First-principles data

According to DFT-PBEsol, CdSiBi2 (space group I-42d, no. 122) (under uniaxial strain of -2% in the [100] direction) has an E(ε) − E(0) of 1.253 meV per atom and an applied uniaxial stress (σ > 0 for tension) of -0.558 GPa.
At the DFT-PBEsol level, n = 3 Ruddlesden-Popper Ba4Pb3O10 shows a computed band-gap energy of 0.0 eV.
According to DFT-r2SCAN, ordered Ge0.5Si0.5O2 (space group Pmmm, no. 47) (remark: without LO-TO splitting) has a highest Γ-point phonon frequency of 929 1/cm.
According to MACE-MPA-0 (machine-learned potential), BaNb2O6 (barium metaniobate) (space group C2/m, no. 12) (remark: without LO-TO splitting) has a highest Γ-point phonon frequency of 796 1/cm.
At the DFT-PBEsol level, fergusonite lutetium niobate (under uniaxial strain of +0.8% in the [100] direction) shows a static k value of 22. Experiment gives unstrained LuNbO4 (C2/c) a static permittivity of 17.4 (ceramic, microwave frequency (GHz)).
According to rVV10, Au2SiSe3 (space group Cmc2_1, no. 36) (with the lattice vectors of Au2SiS3) (remark: without LO-TO splitting) has a highest Γ-point phonon frequency of 425 1/cm.
At the SevenNet-0 (machine-learned potential) level, WRhNi4 (space group F-43m, no. 216) shows a speed of sound (longitudinal, polycrystalline) of 5.431 km s⁻¹, a polycrystalline transverse sound velocity of 2.631 km s⁻¹ and a Debye temperature derived from elastic moduli of 386.1 K.
At the r2SCAN+SOC level, PtRh2Cd (space group Cmmm, no. 65) shows a V/N of 15 Å3/atom.